formula	space group	theory	volume [Å³ per atom]
Ca$_2$MnTaO$_6$	P2$_1$/m	r2SCAN+U	11.8